Simulation summary

We ran ωB97M-V/SMD//B3LYP-D4 on the intermediate in the aqueous oxidation of the Ge-H bond of GeH(GeH3)F-H (a cluster model of germanium) by HO2⁻ (3 further explicit waters, etchant at 1 mol/L, multistep oxidation; at this point: adduct) and found that its Wiberg bond index of the Ge–H bond to the leaving group is 0.93, its IAO partial charge of the central Ge is 0.71 e, its leaving H atom charge (IAO) is -0.11 e and its Wiberg bond index of the newly formed Ge–O bond is 0.45.

We ran r2SCAN on the [11̄0] asymmetric tilt boundary Σ3(111̄)/(1̄1̄5) in BCC W and found that its shortest tungsten-tungsten distance is 2.55 Å.

When a cluster of 4 Rh atoms on a WS₂ monolayer (adsorbed without reacting with the surface) is calculated with HSE06+D3(BJ)//r2SCAN+rVV10 (remark: the same calculation in r2SCAN+rVV10 missed its lab check), the energy of the heaped or upright form less the flat-lying form is -0.49 eV.

We ran r2SCAN+rVV10//rev-vdW-DF2 on solid Hf(C17H33N2Si2)(Me) (C17H33N2Si2 has SMILES CC(C)(C)[N-][Si](C)(C)c1cc[c-]([Si](C)(C)[N-]C(C)(C)C)c1) (hypothetical P21/c molecular crystal with 4 formula units in the primitive cell, packing taken from the Zr analog) (remark: the same calculation in rev-vdW-DF2 missed its lab check on differences between like compounds) and found that its static sublimation energy without vibrational contributions is 124.9 kJ mol⁻¹ and its latent heat of sublimation at 298 K, estimated by subtracting 2RT from the static energy is 119.9 kJ mol⁻¹.

When Al₀.₈₃Sc₀.₁₇N (wurtzite), Gd content 12.5% of cation sites (zero stress, single Al₃₄Sc₈Gd₆N₄₈ SQS, homogeneous polarization switching via the nonpolar h-BN-like phase) is calculated with PBEsol, the half of the polarisation reversal 2P_s along the c-axis is 110.4 μC/cm2.

When one He atom in porous organosilicate glass (SiCOH) with two methyl groups to three Si (modelled as Si27C18O45H54) (at one cell's bottleneck, centred 2.62 Å from the nearest atom of the undisturbed glass, closest contact He to H 2.72 Å) is calculated with transition-state theory on r2SCAN+rVV10 (remark: not checked against measurements; the glass is a bond-switching model; may be far too high, as there is hardly a barrier; uncertain by an order of magnitude or more; a real film may be far more permeable), the log10 of that cell's dilute-gas permeability in mol/(m s Pa) at 25 °C is -11.9, the log10 of that cell's dilute-gas permeability in mol/(m s Pa) at 200 °C is -11.9 and the log10 of that cell's dilute-gas permeability in mol/(m s Pa) at 400 °C is -11.8.

When acetic acid adsorbed on bare α-Al2O3(0001) (molecularly adsorbed at 0.73 per nm²) is calculated with r2SCAN+rVV10 (remark: at best metastable, as a reacted form is lower in r2SCAN+rVV10), the surface distortion energy is 0.41 eV, the deformation energy of the adsorbate is 0.12 eV, the interaction energy (E_int) of the distorted fragments, adsorbate and surface is -2.24 eV and the nonlocal vdW term of the adsorption energy is -0.23 eV.

We ran optB88-vdW//rev-vdW-DF2 on cyclo[C(CHCH2)CHCHCHCH] adsorbed on Ru(10-11) (remark: the same calculation in rev-vdW-DF2 missed its lab check) and found that its ΔE_f [CH₄(g)/H₂(g) reference] is 4.71 eV.

When an In atom (bonded to 5 O; 3.48 Å from the defect) at an O vacancy holding one H (charge +1; as H on metal; the missing O was bonded to 2 In and 2 Zn; nearest metals Zn at 2.0 Å, Zn at 2.0 Å, In at 2.1 Å, Zn at 3.2 Å and Ga at 3.3 Å) in amorphous InGaZnO4 (cooled at 270 K/ps) is calculated with r2SCAN (remark: such values missed their lab check, which had only other elements; a learned potential made the glass; includes a lasting rearrangement of the glass), the ¹¹⁵In NQCC (C_Q) is -193 MHz and the η_Q is 0.67.

When the aqueous cleavage of the Si-C bond of Si(OH)3-CH2Cl (a cluster model of a low-k film, as made or after a plasma) by F⁻ (3 further explicit waters, etchant at 1 mol/L, associative path) is calculated with PBE0-D3(BJ)/SMD//B3LYP-D4 (remark: this method missed its lab check), the free energy of the pre-reaction complex with respect to the isolated reactants at 25 °C is 4.8 kJ mol⁻¹, the first transition-state free energy referenced to the reactants at infinite separation (silicon–fluorine bond formation, 25 °C) is 46.9 kJ mol⁻¹, the Gibbs free energy of the intermediate (adduct) relative to the separated reactants at 25 °C is 36.4 kJ mol⁻¹, the ΔG_TS2 relative to the free reactants (Si-C breaking with H transfer, T = 25 °C) is 126.0 kJ mol⁻¹ and the G_rel of the product complex (25 °C, reference: infinitely separated reactants) is -68.1 kJ mol⁻¹.

We ran a collision-limit estimate on PBE0-D3(BJ) on the gas-phase reaction SeCl(OMe) → SeCl + OMe (remark: not checked against measurements) and found that its maximum possible log10 k∞ at 200 °C, k∞ in s⁻¹ is -6.2, its maximum possible log10 k∞ at 300 °C, k∞ in s⁻¹ is -2.1 and its maximum possible log10 k∞ at 400 °C, k∞ in s⁻¹ is 0.8.

When a P4mm PbTiO₃(001) slab between two SrO-terminated SrVO₃(001) electrodes held at the same potential (17 cation planes thick, ending in TiO2, cubic perovskite SrVO3 strained to fit the film, abrupt single-domain model, planes counted from the interface that the polarization points away from) is calculated with r2SCAN+rVV10 (remark: not checked against measurements), the DOS at the Fermi level in cation layer 7 is 8.3e-06 per eV per cation, the DOS at the Fermi level in cation layer 8 is 5.1e-05 per eV per cation, the DOS at the Fermi level in cation layer 9 is 0.00051 per eV per cation, the DOS at the Fermi level in cation layer 10 is 0.00052 per eV per cation, the DOS at the Fermi level in cation layer 11 is 0.047 per eV per cation and the DOS at the Fermi level in cation layer 12 is 0.0026 per eV per cation.

When a single Cu adatom on bare RuO2(110) is calculated with RPBE (remark: the same calculation in r2SCAN+rVV10 missed its lab check on metal adatoms; the slab's magnetism may be an artefact), the adsorption energy relative to the free atom (negative = bound) is -1.765 eV.

We ran r2SCAN+rVV10 on the reaction Si-C + HCl → Si-Cl + H-C of one molecule with one Si-C bond in Si₃₆N₂₂C₂₈H₅₄ model of a-SiCN:H at 39 at% H (for one representative 1.87 Å Si–C bond, attacked Si coordinated by 1 N and 3 C, leaving C by 2 H and 2 Si, at 105°, 113° and 117° to the breaking bond) (remark: the glass is a bond-switching model; the highest of 2 saddles) and found that its zero-point vibrational energy (ZPVE) correction to the saddle-point energy relative to the free molecule and the gas-free glass is 0.10 eV.

When gold segregated at the Cu(111)∥Ru(0001) coincidence interface (A = 0.72 nm² per solute, coincidence lattice of 13:12 surface meshes, azimuthal rotation 16.1°, Ru strained by -2.7% and -2.7%) is calculated with r2SCAN (remark: not checked against measurements; an idealized interface, with no sites tried inside the Ru; the conductor would break within itself first), the surface segregation energy, substitutional solute in bulk Cu to the Cu fracture surface, negative if bound is -0.63 eV.

We ran harmonic transition-state theory on RPBE//rev-vdW-DF2 on the reaction HfCl* + H* → Hf* + HCl* on Si-terminated HfSi(210) (axes b < c < a) (remark: freeing the products takes more than this barrier; no saddle, and the path may rise further; a reactant or product has no intact minimum) and found that its log10 of the forward reaction rate per site in s⁻¹ at unit coverages and 200 °C is -11.7, its log10 of the forward reaction rate per site in s⁻¹ at unit coverages and 300 °C is -7.2 and its log10 of the forward reaction rate per site in s⁻¹ at unit coverages and 400 °C is -3.9.

When the reaction CH₃C(CH₃)O* + O* → CH₃C(CH₂)O* + OH* on the Mo(110) surface is calculated with rev-vdW-DF2, the d(C–H) at the transition state for the bond being cleaved is 1.54 Å, the H···O distance in the TS geometry (bond making) is 1.18 Å, the abs(ν_imag) at the TS, rigid slab is 1160 cm^-1, the net Bader charge of the adsorbate at the transition state is -1.83 e and the ZPE correction to the forward barrier is -0.15 eV.

We ran r2SCAN on r2SCAN+rVV10 geometries on reacted H2S (split into SH (on Si) and H (on N)) on bare β-Si3N4(0001) (coverage 0.67 per nm²) (remark: the surface is metastable, as it has a lower form; other products may be lower) and found that its vacuum level with the adsorbate relative to that of the adsorbate-free surface is 0.03 eV.

When the reaction Ga(CH3)3(g) → Ga(CH3)2* + CH3* (dissociative adsorption; the two halves go to the two atoms of one dimer) at whichever two nearby dimer atoms give the lowest path (bare Ge and bare Ge) on clean Ge(001)-2x1 (surface supercell of 2.56 nm²) is calculated with rev-vdW-DF2//r2SCAN+rVV10 (remark: not checked against measurements), the E(product) − E(separated reactants) is -1.71 eV.

When tungsten in place of indium plus added hydrogen close to where amorphous Al₂O₃ meets the (001) surface of bixbyite-phase In₂O₃ (0.9 Å deep in bixbyite-phase In₂O₃, relative to interface 1) is calculated with TASK (remark: one site in one model; one charge is only metastable; the same calculation in HSE06 missed its lab check), the position of the +1/0 defect level above the bixbyite In₂O₃ valence band maximum is 3.22 eV.

We ran r2SCAN with HSE06 band edges on interstitial Au in monoclinic ZrO2 (space group P21/c) (remark: a lower state may be missing; spin-orbit coupling matters here, and is left out; less sure for a partly filled d or f shell; the carriers may be the host's own; an unsure finite-size correction; the host's gap may be too narrow) and found that its transition level ε(3+/+) measured from the VBM is 2.18 eV and its transition level ε(3+/+) measured down from the CBM is 3.02 eV.

We ran r2SCAN+rVV10 on Ag_Pt in free-standing monolayer 1T-PtSe₂ (remark: not checked against measurements) and found that its formation energy when neutral (from fcc Ag and fcc Pt) is 2.41 eV.

We ran harmonic transition-state theory on r2SCAN+rVV10//rev-vdW-DF2 on loss of one O atom from adsorbed MoOBr₄ to the surface, forming MoBr₄* and O*, on Si-terminated MoSi₂(112) in the tetragonal phase (remark: the same calculation in rev-vdW-DF2 missed its lab check on barriers; a lower path, on which other bonds change too, may exist; only an estimate, as no saddle converged) and found that its log₁₀(k_−1/s⁻¹), reverse step, per site with θ = 1 for each reacting adsorbate, T = 300 °C is 7.6 and its log10 γ at 300 °C, γ = reaction probability per gas-surface collision is 0.0.

When the Mo_Se–V_Se complex with the vacancy across the layer in free-standing monolayer 2H-MoSe₂ is calculated with dielectric-dependent range-separated hybrid r2SCAN (remark: such values missed their lab check), the transition level ε(+/0) measured from the VBM is 0.67 eV, the transition level ε(+/0) measured down from the CBM is 1.77 eV, the ε(+1/0) vs. vacuum is -5.32 eV, the transition level ε(0/-) measured from the VBM is 1.77 eV, the transition level ε(0/-) measured down from the CBM is 0.67 eV and the ε(0/-1) vs. vacuum is -4.22 eV.

We ran PBEsol ΔSCF on r2SCAN+rVV10 geometries on a Cl atom (bonded to B; accepting 2 H bonds from N; one of 3 alike) of intact adsorbed BCl3 on (0001) face of AlN with three quarters of its outermost aluminum atoms bound to NH₂ and the remainder to NH₃ (adsorbate coverage of 1.00 per nm²) (remark: not checked against measurements; the slab has an unscreened polarization field) and found that its Cl 2p3/2 binding energy shift relative to Cl bonded to B in gas-phase BCl₃ is -3.79 eV.

We ran transition-state theory on optB88-vdW//r2SCAN+rVV10 on the reaction PH2(tBu) → PH(tBu)* + H* (opening one of the surface's Si-Si bonds; PH2(tBu) = (tert-butyl)phosphine) on Si(100)-(2×1):H with one H per dimer atom (1.18 nm² surface unit cell, gas-phase pressure of 10 Pa) (remark: r2SCAN+rVV10 missed its lab check on sticking probabilities) and found that its Arrhenius E_a of the reaction from the adsorbed state at 250 °C is 1.07 eV, its base-10 logarithm of the unimolecular rate constant from the adsorbed state in s⁻¹ at 250 °C is 1.8, its log10 of the reverse rate constant in s⁻¹ at 250 °C is 0.4 and its log10 of the forward turnover frequency in s⁻¹ at 250 °C, neglecting the reverse reaction is -6.8.

When the Ir_{Ga} defect in CuAu-I ordered In₀.₅Ga₀.₅As (space group P4̄m2) (spin magnetic moments of 1 and 2 μB in charge states +1 and 0, respectively) is calculated with HSE06 (remark: the spin is unsure; such values missed their lab check), the relaxation energy in charge state +1, from the equilibrium geometry of charge state 0 is 0.15 eV, the S (q = +1, from the q = 0 geometry) is 12, the effective phonon energy ħΩ in charge state +1, along the +1/0 configuration coordinate is 11 meV, the relaxation energy in charge state 0, from the equilibrium geometry of charge state +1 is 0.15 eV, the S (q = 0, from the q = +1 geometry) is 12 and the effective phonon energy ħΩ in charge state 0, along the +1/0 configuration coordinate is 12 meV.

We ran ωB97M-V//ωB97X-D3(BJ) on removal of one neutral chlorine atom from YCl₂(SH)⁺ in vacuum to leave YCl(SH)⁺ (remark: not checked against measurements) and found that its ΔE of dissociation at 0 K is 2.38 eV.

We ran HSE06-D3(BJ)//r2SCAN+rVV10 on the reaction O-H* + MoO2Cl2 → O-MoO2Cl* + HCl at a full inhibitor layer of (3-aminopropyl)triethoxysilane (bound by APTES + H* → SiC7H18NO2* + C2H6O; 1.4 per nm²), less one molecule per cell, on a-SiO₂ slab with 4.1 surface OH per nm² (supercell area of 1.45 nm²) (remark: not checked against measurements; one patch of a glass that a learned potential made; the slab has a lower form) and found that its transition-state energy referenced to the reactants at infinite separation is 0.04 eV, its activation barrier from the adsorbed state is 1.27 eV, its energy change of reaction from isolated reactants to adsorbed products is -0.62 eV and its reaction energy including product desorption, relative to the separated reactants is -0.28 eV.

When the Ir_{Hf} defect in monoclinic hafnium oxide (space group P2₁/c) (total magnetization (μB): 0 for q = -5, 1 for q = -6, metastable minimum for q = -5) is calculated with HSE06 (remark: the same atoms are lower as another defect; an unsure charge correction; the host also self-traps holes; such values missed their lab check), the emission FWHM at 0 K for hole capture in charge state -6 is 0.45 eV.

We ran ωB97X-D3(BJ) on the gas-phase protolysis Rh(C2H4)2Cp + HCl → Rh(C2H4)2Cl + CpH and found that its activation entropy at 298 K and 1 bar relative to the separated reactants on the singlet surface is -148.1 J/(mol K) and its change in zero-point energy on going from the free reactants to the singlet transition state is 1.6 kJ mol⁻¹.

When a single H trapped at an O vacancy in amorphous In–Zn–O with an In:Zn cation ratio of 2:1 (mean over 3 sites with 2 In and 2 Zn nearby) is calculated with HSE06 (remark: a learned potential made the glass; not checked against measurements; the RPA puts such levels lower in energy; leaves out sites that trap nothing; some of its traps are shallow in r2SCAN, and may ionise in a larger cell), the transition level ε(+/-) measured down from the CBM is -1.51 eV and the trap depth below E_C of the (+1/-1) level, after any downhill migration hop in each charge state is -1.57 eV.